r²SCAN gives cubic intermetallic Y3Ni6Zn2 [Im-3m] a ratio of the second-greatest to the greatest of the three principal plasma energies of 1, a share of sunlight that a flat surface absorbs of 39 %, a transmittance of daylight through a film 200 nm thick of 0.00 %, a plasmonic quality −ε1/ε2 at 555 nm of 0.52, a reflectance at 555 nm of 64 % and a contrast of the reflectance between polarisations at 555 nm of 0 points. r²SCAN+rVV10 gives hexagonal intermetallic Ho10In3Bi3 [P-62m] a density of 9.72 g/cm³, an energy above competing phases of -22 meV/atom and a states at Fermi level of 0.47 per eV per atom. r²SCAN gives the (100) facet of tetragonal intermetallic LaIr2Al2 [P4/nmm] a work function of 3.9 eV. r²SCAN+rVV10 with the gap of HSE06, with independent particles predicts that K2Sn2S5 [C2/c] has a film's extinction coefficient k at 193 nm of 1.61 and a film's refractive index n at 193 nm of 2.58. r²SCAN+rVV10 gives cubic strontium gold antimonide (Sr2AuSb) [Fm-3m] a net magnetic moment of 0.0 μB per atom. r²SCAN+rVV10 gives triclinic Ba9Nb2O(CN2)N8 [P-1] a bulk modulus of 64 GPa. r²SCAN gives β-CoGa a computed band gap of 0.0 eV. r²SCAN+rVV10 with independent particles and HSE06's gap gives tetragonal Cu2HgSiS4 [I-42m] a spread of the onset of absorption between polarisations of 0.01 eV, an electronic permittivity by independent particles of 7.36, a limiting solar efficiency of a film 500 nm thick of 29.1 % and an absorption coefficient at 589 nm of 4.50 per μm. r²SCAN's bands fitted to HSE06's (with spin-orbit coupling) predicts that trigonal Te [P3_121] has a band gap of the bands used, in HSE06 with spin-orbit coupling of 0.37 eV. DFT (r²SCAN) predicts that bunsenite (NiO) (start: r²SCAN) has a band gap of the r2SCAN run from which G0W0 starts of 2.32 eV. Boltzmann equation in the hybrid HSE06 gives rhombohedral CaTiV(PO4)3 [R3c] a share of the lattice thermal conductivity that is tunnelling between modes at 300 K by the Boltzmann equation in HSE06 of 29.18 % and a mean width of the phonons, as a share of their frequency, at 300 K by the Boltzmann equation in HSE06 of 2.96 %. r²SCAN+rVV10 predicts that monoclinic Cu2CdSnSeS3 [Cm] has a lattice thermal conductivity along a at 300 K by the Boltzmann equation in r2SCAN of 5.83 W/(m K), a lattice thermal conductivity along b at 300 K by the Boltzmann equation in r2SCAN of 5.08 W/(m K), a lattice thermal conductivity along c at 300 K by the Boltzmann equation in r2SCAN of 4.94 W/(m K), a free path beyond which half of the heat is carried at 300 K by the Boltzmann equation in r2SCAN of 150.2 nm, a mean lattice thermal conductivity with one isotope of each element at 300 K by the Boltzmann equation in r2SCAN of 5.23 W/(m K) and a share of the heat-carrying phonons' scattering that is by four-phonon collisions at 300 K by the Boltzmann equation in r2SCAN of 19.2 %.